{"compound": "vapor-phase conversion of Ti(CH3)Cl3 to Ti(CH3N(CH3)NH)(CH3)Cl2 by protonolysis with (CH3)2NNH2 (byproduct HCl)", "method": "ωB97X-D3(BJ)", "entropy of the singlet transition state relative to the separated reactants at 298 K and 1 bar [J/(mol K)]": -193.9, "ZPE contribution to ΔH‡ relative to the separated reactants on the singlet surface [kJ/mol]": 1.2}
{"compound": "gaseous Co(C2H5)Cl2I", "method": "ωB97M-V//ωB97X-D3(BJ)", "remark": "spin-contaminated; a ground state's spin is unsure", "ground-state multiplicity": 2}
{"compound": "4H-SiC", "space_group": "P63mc", "system": "Ir on Si's site, 4H polytype, charge 0, spin 1/2, on the hexagonal site of Si, about Cs symmetry", "method": "PBEsol on HSE06 geometries", "total carbon spin population [electrons]": 0.43, "total iridium spin population [electrons]": 0.32, "total silicon spin population [electrons]": 0.25}
{"compound": "the reaction Ru(acac)2(CO)2* + O* → Ru(CH3C(O)CHC(CH2)O)(acac)(CO)2* + OH* on Ru(10-11)", "system": "acac: acetylacetonate", "method": "rev-vdW-DF2", "remark": "this method puts whole depositions too far uphill", "surface reaction energy ΔE, each adsorbate in its own cell [eV]": -0.29}